Computed values

According to HSE06, tetragonal CaAu2Ge2 [I4/mmm] has a density of states within about 0.2 eV of the Fermi level of 0.257 states/eV per atom. At the BEEF-vdW level, rhombohedral ordered K0.5Na0.5PbBr3 [R3] shows a volume of 37.9 Å³ per atom.